Simulation summary

Formula & Case & Functional & Remark & Result \\
\hline
gaseous Ca(acnac)2 & acnac: 4-methylamino-3-penten-2-onato & PBE0-D3(BJ) & - & r(Ca-N) between the central atom and the ligand 2.346 angstrom; r(Ca-O) between the central atom and the ligand 2.192 angstrom; central Ca atomic charge from intrinsic atomic orbitals 1.79 e; QTAIM charge on the central Ca 1.62 e \\
bare ruthenium(0001) & reaction AlMe3 → C3H8Al* + H* (by C-H scission; AlMe3 = trimethylaluminium) at a full inhibitor layer of bis(dimethylamino)dimethylsilane (bound by SiMe2(NMe2)2 → SiC6H17N2* + ½ H2; 1.9 per nm²), 1.57 nm² surface unit cell, gas-phase pressure of 10 Pa & transition-state theory on optB88-vdW//r²SCAN+rVV10 & not checked against measurements; an unconfirmed saddle; assumes that the H is carried off; other bonds change too; the inhibitors move aside, over an unknown barrier; with estimated vibrations & log10 of the net turnover frequency in s⁻¹ at 150 °C, neglecting competing reactions 3.4; log10 of the net turnover frequency in s⁻¹ at 250 °C, neglecting competing reactions 2.6; log10 of the net turnover frequency in s⁻¹ at 350 °C, neglecting competing reactions 2.0 \\
hydroxylated m-HfO$_2$(001) at a bridging OH coverage of 7.6 nm⁻² & N atom (in C6H18N3Sn; bonded to 2 C and Sn, and to Hf of the surface) of the adsorbed product of the step O-H* + Sn(NMe2)4 → O-Sn(NMe2)3* + HNMe2, adsorption density 0.95 nm⁻² & r²SCAN ΔSCF on r²SCAN+rVV10 geometries & its lab check passed, but had no case like this; the product may have lower forms & BE(N 1s) relative to E$_{vac}$ of the surface prior to adsorption (single-line experimental calibration) 403.22 eV \\
am-InGaZnO$_4$ & Ga atom (bonded to 4 O; 3.92 Å from the defect) at interstitial H (charge -1; as a hydroxyl; nearest metals Ga at 2.4 Å, Ga at 2.6 Å, Zn at 2.9 Å, In at 2.9 Å and Zn at 3.0 Å) & r2SCAN & such values missed their lab check; a learned potential made the glass; it may ionize in a larger cell; metals trap two of the electrons, and in HSE06 such forms are almost never as stable as charge +1; includes a lasting rearrangement of the glass & nuclear quadrupole coupling constant C_Q of ⁷¹Ga 13.5 MHz; EFG asymmetry parameter η 0.56 \\
the third transition state in the aqueous cleavage of the Si-N bond of Si(OH)3-N(SiH3)2 (a cluster model of silicon nitride) by water (helped by H3PO4) & 3 further explicit waters, etchant at 1 mol/L, associative path; at this point: Si-N breaks & ωB97M-V/SMD//B3LYP-D4 & - & Si-N Wiberg bond order (bond to the leaving group) 0.22; net atomic charge of the silicon centre from intrinsic atomic orbitals 1.88 e; intrinsic atomic orbital (IAO) charge of the departing nitrogen -1.13 e \\
Zn/Ti co-substituted wurtzite GaN with cation-site fractions of 8.33% Zn and 8.33% Ti & stress-free, Ga$_{40}$Zn$_4$Ti$_4$N$_{48}$ SQS supercell, one configuration, monodomain & LDA & not checked against measurements & elastic constant C$_{11}$ 340 GPa; elastic constant C$_{12}$ 142 GPa; elastic constant C$_{13}$ 110 GPa; elastic constant C$_{33}$ 361 GPa; elastic constant C$_{44}$ 86 GPa \\
Al vacancy in the (331) surface of fcc Al & bulk-truncated surface & RPBE & not checked against measurements & formation energy with respect to the bulk 0.11 eV \\
gaseous WH⁻ & quintet, anion of: tungsten monohydride & ωB97X-D3(BJ) & - & distance between the tungsten and hydrogen atoms 1.776 angstrom \\
fluorinated monoclinic ZrO2(-111), with 18.0 F per nm² & reaction Zr(CH3)* + 3 F* → Zr vacancy + ZrF3(CH3)(g) at a top Zr atom (originally bonded to already come out onto the surface, 6.4 Å from its site, and has 6 F), in a rebuilt form of the surface, 1.33 nm² cell & ωB97M-V//r²SCAN+rVV10 & not checked against measurements; includes a rearrangement of the surface; the surface has many rebuilt forms, and lower ones may exist; the surface is metastable, as it has a lower form & E$_{des}$(etch product) 2.52 eV \\
FeB-type TiSi 56° (5 $\bar{1}$ 2)/(2 $\bar{1}$ $\bar{1}$) asymmetric GB & - & r²SCAN + Landauer transport & this method missed its lab check on pure metals' clean boundaries; a lower structure may exist & RA 6.00 fΩ m²; mean reflection coefficient for electrons arriving from the (5 $\bar{1}$ 2) grain 59.1 %; mean reflection coefficient for electrons arriving from the (2 $\bar{1}$ $\bar{1}$) grain 59.2 %; area-normalised Landauer conductance, G/A 0.09859 ×10¹⁵ S/m² \\
pristine NiAl (110) facet & surface Ni atom (bonded to 6 Al and 4 Ni, and to Sn of the adsorbate; 0.1 Å below the adsorbate-free surface's top heavy atom) beside intact adsorbed Sn(NMe2)4, adsorption density 1.08 nm⁻² & r²SCAN ΔSCF on r²SCAN+rVV10 geometries & its lab check passed, but had no case like this; partly dissociated, with a bond stretched by over 18% & Ni 2p3/2 binding energy (referenced to the Fermi level, calibrated to one measured line) 853.00 eV; XPS chemical shift of Ni 2p3/2 from the substrate component 0.13 eV; initial-state component of the Ni 2p3/2 binding energy shift with respect to the substrate line 0.13 eV; final-state component of the Ni 2p3/2 CLS (referenced to the substrate line) 0.00 eV \\
N dangling bond (backed by three Ga) with added H near the interface of SiO2 on the polar faces of GaN & in the GaN, 1.0 Å away from interface 2 with SiO$_2$, nitrogen face (000$\bar{1}$) & r2SCAN & one site in one model; a lower structure may be missing; not checked against measurements & energy gain on capture of a free H atom (positive if bound) without change of the charge state 0 4.85 eV; binding energy with respect to free atomic hydrogen (positive if favorable) for a Fermi level at the GaN valence band edge 4.85 eV; binding energy with respect to free atomic hydrogen for a mid-gap Fermi level in GaN (positive means favourable) 4.83 eV; H binding energy E$_b$ (free-atom reference, positive if bound, E$_F$ at the GaN CBM) 3.65 eV \\
isolated neutral K–Ti diatomic system & pair energy minus the sum of the isolated-atom energies, lowest state found & scalar-relativistic CCSD(T) & not checked against measurements & interaction energy at a separation of 1.3 Å 28.18 eV; interaction energy at a separation of 1.4 Å 19.61 eV; interaction energy at a separation of 1.5 Å 13.64 eV; interaction energy at a separation of 1.6 Å 9.478 eV; interaction energy at a separation of 1.8 Å 4.665 eV \\
the reaction Mo((CH3)3CN)2(NH2)* → Mo((CH3)3CN)2(NH)* + H* on Mo/N-terminated β-Mo2N(001) & - & rev-vdW-DF2 & this method puts whole depositions too far uphill; the program warned about an electronic state & reaction energy at infinite separation of the adsorbed species -0.07 eV \\
water attack on cluster-modeled GaP (Ga(OH)$_2$(H$_2$O)-PH$_2$) with Ga-P bond rupture in aqueous solution & no further explicit waters, etchant at 1 mol/L, hydrolysis & r²SCAN-D4/SMD//B3LYP-D4 & this method missed its lab check; the metal has fewer neighbors than in many solids, so may react far more easily than its film; the metal may hold too few waters; ωB97M-V's barriers on metals are below measured ones & Gibbs free energy barrier at 25 °C (largest rise from the reactants or any preceding minimum) 64.3 kJ/mol; log10 of the per-bond transition state theory rate in s⁻¹ at 25 °C in pure H2O 1.5 \\
the gas-phase dissociative electron attachment e⁻ + Y(SiH3)3 → Y(SiH3)2⁻ + SiH3 & - & r²SCAN-D4//ωB97X-D3(BJ) & not checked against measurements & thermodynamic threshold energy at 0 K 0.81 eV \\